First-principles data

We ran r2SCAN+rVV10 on Sb4Te3 (R-3m) and found that its states at Fermi level with spin-orbit coupling is 0.06 per eV per atom.
When Ti3TaNi2 (P4/mmm) is calculated with DFT (r2SCAN), the states at Fermi level with spin-orbit coupling is 1.00 per eV per atom and the cohesive energy with spin-orbit coupling is 5.32 eV/atom.
When ZnIr₂NiSc₄ (R3̄m, #166) is calculated with DFT (r2SCAN), the states at Fermi level with spin-orbit coupling is 0.57 per eV per atom and the cohesive energy with spin-orbit coupling is 5.15 eV/atom.
We ran DFT (r2SCAN) on Au₃Ir₃La₈N (R3̄m, #166) and found that its states at Fermi level with spin-orbit coupling is 0.54 per eV per atom.
We ran DFT (r2SCAN) on AgIrCa₂ (P4/mmm, #123) and found that its states at Fermi level with spin-orbit coupling is 0.27 per eV per atom.
We ran DFT (r2SCAN) on Sn₂NbTi₃C₂ (P3m1, #156) and found that its states at Fermi level with spin-orbit coupling is 0.50 per eV per atom.
When Tl₃AgBa₂ (Cm, #8) is calculated with DFT (r2SCAN), the states at Fermi level with spin-orbit coupling is 0.55 per eV per atom.
We ran DFT (r2SCAN) on Cu₃IrCa₂Ge₄ (P4̄m2, #115) and found that its states at Fermi level with spin-orbit coupling is 0.36 per eV per atom.